DFT results

When Rb2TaO3(OH) (Cm) is calculated with r²SCAN, the density is 5.78 g/cm³, the energy above competing phases is 20 meV/atom and the cohesive energy is 5.20 eV/atom. When ordered LiHg0.5Cd0.5 (F-43m) is calculated with GGA-PBEsol, the logarithmic mean energy of the phonons that couple is 7.6 meV, the London penetration depth without defects is 34 nm, the coherence length without defects is 1433 nm and the product of λ and the phonons' mean square energy is 156 meV².